First-principles data

| Compound | Space group | Case | Theory | Result |
|---|---|---|---|---|
| FeNi | C2/m | - | DFT-r2SCAN | resistivity times mean free path along worst axis 11.0 ×10⁻¹⁶ Ω m²; spin polarisation of current 64 % |
| CsPdTc2O8 | C2/m | - | DFT-r2SCAN | mean electron mass 2.30 electron masses |
| Ti6MnRh5 | Cmmm | - | DFT-r2SCAN | electrons per atom (filled shells, Ti 3d) 2.8; band centre from the Fermi level (filled shells, Ti 3d) -2.79 eV; electrons per atom (filled shells, Mn 3d) 6.0; band centre from the Fermi level (filled shells, Mn 3d) -1.83 eV; electrons per atom (filled shells, Rh 4d) 8.3; band centre from the Fermi level (filled shells, Rh 4d) -3.75 eV |
| LiTlMgF6 | P42nm | - | DFT-r2SCAN | calculated least direct gap 4.23 eV; calculated band gap with spin-orbit coupling 4.06 eV |
| Cs3BaGe2Cl9 | P-3m1 | - | r2SCAN+rVV10 | energy above hull 68 meV/atom; cohesive energy 3.55 eV/atom; density 3.37 g/cm³ |
| ScFe6Ga6 | Immm | - | DFT-r2SCAN | electrons per atom (filled shells, Sc 3d) 2.0; band centre from the Fermi level (filled shells, Sc 3d) -2.13 eV; electrons per atom (filled shells, Fe 3d) 6.8; band centre from the Fermi level (filled shells, Fe 3d) -2.53 eV; electrons per atom (filled shells, Ga 4s) 1.2; band centre from the Fermi level (filled shells, Ga 4s) -6.72 eV |
| Na6Sn2Se7 | C2/c | - | r2SCAN+rVV10 | mean electron mass 0.32 electron masses |
| Sr2CmOsO6 | P21/c | osmium-189 Mössbauer spectra | DFT-r2SCAN | isomer shift against a source of ¹⁸⁹Ir (Os) -0.01 mm/s |
| SrMg2InSn | I4mm | - | DFT-r2SCAN | volume 28 Å³ per atom |
| stannite-type Cu2MgSnSe4 | - | - | r2SCAN shifted to the HSE06 gap | refractive index at long wavelengths 2.93; electronic permittivity 8.59; refractive index at 589 nm 3.14; birefringence at long wavelengths 0.169; birefringence at 589 nm 0.444; onset of direct absorption at 1 per μm 0.97 eV |
| Sn4SbTe2Se | P2/m | - | r2SCAN+rVV10 | unscreened plasma energy of free electrons 4.46 eV; least unscreened plasma energy over polarisations 4.37 eV; lowest plasmon 15.01 eV; plasmonic quality −ε1/ε2 at 633 nm 0.46; sunlight absorbed by an opaque piece 32 %; daylight through a 10 nm film 11 % |
| BaCu(SeO4)2 | P-1 | - | DFT-HSE06 | calculated least direct gap 4.21 eV |